Computed values

Within r2SCAN+rVV10, AuBe2 (Fd-3m) is found to have a density of 10.94 g/cm³, an energy above competing phases of 7 meV/atom, a cohesive energy of 3.98 eV/atom and a states at Fermi level of 0.12 per eV per atom.
Within r2SCAN, Co2MnIn (Fm-3m) is found to have a density of 8.67 g/cm³, an energy above competing phases of 141 meV/atom, a cohesive energy of 3.74 eV/atom and a states at Fermi level of 0.41 per eV per atom.
Within r2SCAN+rVV10, GaSnTe (R-3m) is found to have a density of 5.44 g/cm³, an energy above competing phases of 78 meV/atom, a cohesive energy of 3.20 eV/atom and a states at Fermi level of 0.05 per eV per atom.
Within r2SCAN, LiMnVO4 (Cmcm) is found to have a density of 3.77 g/cm³, an energy above competing phases of -2 meV/atom and a cohesive energy of 5.42 eV/atom.
Within r2SCAN, Fe8HfSe15 (P1) is found to have a density of 5.52 g/cm³, an energy above competing phases of 187 meV/atom and a cohesive energy of 3.73 eV/atom.
AgSi31 (Cm) was studied in r2SCAN, where its density equals 2.51 g/cm³, its energy above competing phases equals 94 meV/atom, its cohesive energy equals 4.52 eV/atom and its states at Fermi level equals 0.15 per eV per atom.
BaZnBiAs (I4/mmm) was studied in r2SCAN, where its density equals 7.05 g/cm³, its energy above competing phases equals 42 meV/atom, its cohesive energy equals 2.95 eV/atom and its states at Fermi level equals 0.12 per eV per atom.
Sc2MgC (R-3m) was studied in r2SCAN, where its density equals 2.72 g/cm³, its cohesive energy equals 4.80 eV/atom and its states at Fermi level equals 0.364 per eV per atom.
ErInTe2 (R-3m) was studied in r2SCAN, where its density equals 6.66 g/cm³ and its energy above competing phases equals 25 meV/atom.
Within r2SCAN, CuGaTeS (I212121) is found to have a density of 5.35 g/cm³ and a cohesive energy of 3.45 eV/atom.
Within r2SCAN, Y2Rh3Ga (R-3m) is found to have a density of 8.68 g/cm³, an energy above competing phases of -17 meV/atom, a cohesive energy of 5.47 eV/atom and a states at Fermi level of 0.45 per eV per atom.
Within r2SCAN, CuPbAs (P4/nmm) is found to have a density of 8.97 g/cm³, an energy above competing phases of 90 meV/atom, a cohesive energy of 3.17 eV/atom and a states at Fermi level of 0.25 per eV per atom.
Cu3Ga (Pmmn) was studied in r2SCAN, where its density equals 8.91 g/cm³, its energy above competing phases equals -3 meV/atom, its cohesive energy equals 3.73 eV/atom and its states at Fermi level equals 0.30 per eV per atom.
Lu24Cu23SbO72 (P-1) was studied in r2SCAN+U, where its density equals 8.80 g/cm³ and its energy above competing phases equals 78 meV/atom.
Zr5CSb3 (P63/mcm) (treated as non-magnetic) was studied in r2SCAN, where its density equals 7.70 g/cm³, its cohesive energy equals 5.72 eV/atom and its states at Fermi level equals 0.694 per eV per atom.
La7TmNb24O72 (Cm) was studied in r2SCAN, where its density equals 5.16 g/cm³ and its energy above competing phases equals 34 meV/atom.